Task: estimate the DFT-r2SCAN result for a (021)-oriented surface of monoclinic TmNi3Zn9 (C2/m) (nonmagnetic calculation).
Answer: surface energy 1.36 J m-2

Q: What does r2SCAN+rVV10 give for rhombohedral ZnAlAsS (R3m)?
A: The cell volume per atom is 21.0 Å3/atom.

Q: What does DFT-r2SCAN give for tetragonal Co8Ni8Si32Cl (P4/mmm) (nonmagnetic calculation)?
A: The cell volume per atom is 12.8 Å3/atom.

Task: estimate the DFT-r2SCAN result for rhombohedral Sc16ZrGe15O56 (R-3m).
Answer: computed bandgap 4.13 eV

Task: estimate the DFT-r2SCAN result for a (10-11)-oriented surface of trigonal K4Hf5O12 (P-3m1) (remark: about 0.7 eV more on a face of like energy).
Answer: ionization potential (semilocal DFT) 5.08 eV and electron affinity χ from a semilocal functional 1.28 eV

Task: estimate the DFT-r2SCAN result for a (100)-oriented surface of monoclinic Nb5C2 (C2/c).
Answer: surface energy 2.54 J m-2

Task: estimate the DFT-r2SCAN result for a (100)-oriented surface of orthorhombic Mn6Co5Ge (Imm2).
Answer: surface energy 2.19 J m-2

Q: What does DFT-r2SCAN give for rhombohedral Fe5Ge2 (R-3m)?
A: The enthalpy of formation is -0.02 eV atom⁻¹.

Q: What does DFT-HSE06 give for tetragonal barium peroxide (I4/mmm)?
A: The computed Eg^dir is 3.82 eV.

Q: What does DFT-HSE06 give for rock-salt YN (Fm-3m)?
A: The magnetic moment per atom is 0.00 μ_B/atom.

Q: What does DFT-r2SCAN give for a (13-1)-oriented surface of monoclinic TiGeSi (C2/c)?
A: The surface energy is 1.57 J m-2.

Q: What does HSE06, as a correction to r2SCAN+rVV10 give for a (100)-oriented surface of tetragonal NaTbO2 (I4_1/amd) (remark: 4f levels left out)?
A: The ionisation energy calculated with HSE06 is 5.46 eV and the electron affinity χ calculated with HSE06 is -0.18 eV.

Q: What does DFT-HSE06 give for orthorhombic CdGe2Te3 (Immm)?
A: The computed bandgap is 0.00 eV.

Q: What does DFT-r2SCAN give for a (110)-oriented surface of triclinic La7Cu16CoO32 (P1)?
A: The surface energy is 1.26 J m-2.

Task: estimate the DFT-r2SCAN result for 1T-palladium disulfide (P-3m1).
Answer: modulus of elasticity in shear 19 GPa and Young's modulus (Y) 48 GPa

Q: What does DFT-r2SCAN give for orthorhombic CuIn3Se5 (Fdd2)?
A: The enthalpy of formation is -0.64 eV atom⁻¹.

Q: What does DFT-r2SCAN give for a (331)-oriented surface of cubic Hf2ReOs (Fm-3m)?
A: The surface energy is 3.03 J m-2.

Task: estimate the DFT-HSE06 result for Ba17CdCr12S36 (P1) (remark: the magnetic order is undecided).
Answer: largest atomic magnetic moment 2.91 Bohr magnetons, saturation magnetization 0.00 T and E(lowest non-FM order) − E(FM) -18 meV per magnetic atom

Task: estimate the DFT-r2SCAN result for a (101)-oriented surface of tetragonal Rh2HfGa (I4/mmm).
Answer: surface energy 2.30 J m-2

Q: What does DFT-r2SCAN give for cubic Zr2MoPd (Fm-3m)?
A: The ρ_calc is 8.71 g/cc, the E_compound − E_competing phases is 61 meV/atom, the E_coh per atom is 5.62 eV atom⁻¹ and the DOS(EF) is 0.43 per eV per atom.

Task: estimate the an optimally tuned hybrid (PBE-based, with a spin-orbit correction) result for Rb3Y(BO3)2 (Pnnm).
Answer: computed Eg^dir − Eg (optimally tuned hybrid) 0.00 eV

Task: estimate the DFT-r2SCAN result for a neutral O vacancy in Ca5Ga6O14 (Cmc21) (O-rich).
Answer: formation energy 3.93 eV

Q: What does DFT-r2SCAN give for a (010)-oriented surface of orthorhombic Sr2Ga2O5 (Pbca)?
A: The surface energy is 1.23 J m-2.

Q: What does DFT-r2SCAN give for interstitial Fe in β-Si3N4 (P63/m)?
A: The binding energy (BE) of one additional Fe atom is -4.95 eV, the effective volume of one added iron atom is 1.6 Å^3 and the net spin moment change of the simulation cell after inserting one iron atom is 2 Bohr magnetons.

Q: What does DFT-r2SCAN give for tetragonal Li4Ag4In (I4/mmm)?
A: The cell volume per atom is 16.9 Å3/atom.

Task: estimate the DFT-r2SCAN result for triclinic Cr7TiO12 (P1).
Answer: largest atomic magnetic moment 2.39 Bohr magnetons, saturation magnetization 0.12 T and E(lowest non-FM order) − E(FM) -65 meV per magnetic atom

Q: What does DFT-r2SCAN give for tetragonal TiRhAl5 (P4/mmm)?
A: The magnetic moment per atom is 0.00 μ_B/atom.

Task: estimate the DFT-r2SCAN result for a (02-21)-oriented surface of rhombohedral Ga3O3N (R-3m).
Answer: surface energy 1.66 J m-2

Task: estimate the DFT-HSE06 result for orthorhombic Ti3Sn7O20 (Cmmm).
Answer: computed Eg^dir 3.75 eV, computed Eg^SOC 3.75 eV, ρ_calc 6.23 g/cc and E_compound − E_competing phases 35 meV/atom

Q: What does DFT-HSE06 give for monoclinic Cd2ZnTe3 (Cc)?
A: The computed Eg^dir is 1.66 eV, the ρ_calc is 5.63 g/cc and the E_compound − E_competing phases is 6 meV/atom.

Task: estimate the r2SCAN+rVV10 result for Li2InAlS4 (I-4).
Answer: bulk modulus 47 GPa

Task: estimate the DFT-HSE06 result for Cu2ZnGeTe4 (I-4).
Answer: cell volume per atom 27.5 Å3/atom